Calculated properties

1. Rb₂Mg₂HF₅ in P4/mmm: HSE calculated band gap Eg 7.48 eV
2. ordered K₀.₅Na₀.₅IO₃ in P2₁/c: a symmetry test for piezoelectricity maximum piezoelectric energy-harvesting FOM (e31,f)²/(ε_0ε_r) 0.0 GPa, dh 0.0 pC/N, max. piezoelectric shear coefficient d_shear 0.0 pC/N, maximum thickness-shear electromechanical coupling coefficient k² 0.0 %
3. NaFeSe₂ in C2/c: r2SCANh energy gap at the r²SCANh level 2.00 eV, ΔEg (smallest vertical gap minus band gap, r²SCANh) 0.16 eV
4. NaNbS₃ in Pna2₁: r2SCAN+rVV10 net magnetic moment μ 0.00 Bohr magnetons per atom
5. YbNbN₂ in R3̄m: r²SCAN rigidity modulus 157.8 GPa, Young's modulus E 387 GPa
6. LiTaOF4 in I-4: r²SCAN net magnetic moment μ 0.00 Bohr magnetons per atom
7. NbFeP in Pnma: r²SCAN density 7.91 g/cm3, cohesion energy 5.61 eV per atom, density of states at the Fermi energy 0.257 per eV per atom
8. InTe2 in P-3m1: r2SCAN+rVV10 density 6.81 g/cm3, formation energy ΔEcp relative to the most competing phases 115 meV per atom, cohesion energy 2.79 eV per atom, density of states at the Fermi energy 0.54 per eV per atom
9. Lu2PS in P4/mmm: r²SCAN net magnetic moment μ 0.00 Bohr magnetons per atom
10. PtCdSb in F4̄3m: r²SCAN solar absorptance of a flat surface 42 %, LSPR quality factor −ε′/ε″ (λ = 633 nm) 0.00, reflectance (633 nm) 39 %, visible light transmission (VLT) at 10 nm film thickness 35 %
11. ordered Na₀.₅Li₀.₅O in P6₃/mmc: r²SCAN density 2.56 g/cm3, formation energy ΔEcp relative to the most competing phases -28 meV per atom, cohesion energy 3.48 eV per atom
12. BaGaSi in P6̄m2: r²SCAN solar absorptance of a flat surface 59 %, LSPR quality factor −ε′/ε″ (λ = 555 nm) 0.00, reflectance (555 nm) 38 %, visible light transmission (VLT) at 10 nm film thickness 30 %, reflectance difference between polarizations at 555 nm 19 points